Simulation summary

hydroxylated m-HfO₂(1̄11) slab with 2.3 singly coordinated and 2.3 bridge-bonded OH groups per nm² of surface, surface Hf atom (bonded to 6 O, and to N of the adsorbate; 1.8 Å below the adsorbate-free surface's top heavy atom; one of 2 alike) beside the adsorbed product of the step O-Hf(NMe2)3* + O → O-Hf(NMe2)2(NMeCH2)* + OH (earlier: Hf(NMe2)4 binds at O-H and loses NMe2 as HNMe2), coverage 0.76 per nm²; HSE06 ΔSCF on r2SCAN+rVV10 geometries (remark: its lab check passed, but had no case like this; the product may have lower forms; less sure for a transition metal in a compound); Hf 4f7/2 chemical shift referenced to the substrate's own Hf 4f7/2 line: -0.03 eV